Calculated properties

## diamond cubic Si (Fd-3m), Ga_{Si}-Zn_{Si} associate, charge 0, spin 1/2, about Cs symmetry, nucleus: Si with 1 Zn at 2.32 Å and 3 Si at 2.33 to 2.36 Å, 4.06 Å from the atom with the most spin
r2SCAN on HSE06 geometries results
remark: probably depends on the cell's size; rough, as it's sensitive to the k-mesh; the isotropic part lacks core polarization
isotropic hyperfine interaction with the ²⁹Si nucleus: 8.32 MHz
b(²⁹Si) (A∥ = a + 2b): -1.36 MHz

## low quartz (SiO2), V_{O}-V_{Si} associate, charge -1, spin 1/2, about C1 symmetry, nucleus: Si with 4 O at 1.60 to 1.65 Å, 3.74 Å from the atom with the most spin
DD-PBE0 on HSE06 geometries results
remark: the isotropic part lacks core polarization
isotropic hyperfine interaction with the ²⁹Si nucleus: 13.1 MHz
b(²⁹Si) (A∥ = a + 2b): -3.23 MHz

## 3C-SiC, V_{C}, 3C polytype, charge +1, spin 1/2, about Cs symmetry, nucleus: Si with 3 C at 1.86 to 1.90 Å, 3.04 Å from the atom with the most spin
DD-PBE0 on HSE06 geometries results
remark: the isotropic part lacks core polarization
isotropic hyperfine interaction with the ²⁹Si nucleus: -105 MHz
b(²⁹Si) (A∥ = a + 2b): -15.3 MHz

## beta-Si3N4, P_{Si}-O_{i} associate, charge 0, spin 1/2, about Cs symmetry, nucleus: Si with 4 N at 1.73 to 1.74 Å, 3.35 Å from the atom with the most spin, mean of 2 alike
DFT-HSE06 results
remark: the isotropic part lacks core polarization
isotropic hyperfine interaction with the ²⁹Si nucleus: 2.46 MHz
b(²⁹Si) (A∥ = a + 2b): -0.60 MHz

## zinc-blende SiGe (F-43m), vacancy of Ge, an ordered alloy, charge -3, spin 1/2, about C2v symmetry, nucleus: Si with 3 Ge at 2.44 to 2.46 Å, 3.1 Å from the atom with the most spin, mean of 2 alike
DD-PBE0 on HSE06 geometries results
remark: a lower, rearranged state exists; the state is in doubt; rough, as it's sensitive to the k-mesh; the isotropic part lacks core polarization
isotropic hyperfine interaction with the ²⁹Si nucleus: 21.5 MHz
b(²⁹Si) (A∥ = a + 2b): 0.11 MHz

## sinoite (Si2N2O), V_{Si}, charge +1, spin 1/2, about C1 symmetry, nucleus: Si with 1 O at 1.62 Å and 3 N at 1.71 to 1.74 Å, 3.49 Å from the atom with the most spin
DD-PBE0 on HSE06 geometries results
remark: the state is in doubt; the isotropic part lacks core polarization
isotropic hyperfine interaction with the ²⁹Si nucleus: 6.74 MHz
b(²⁹Si) (A∥ = a + 2b): -0.31 MHz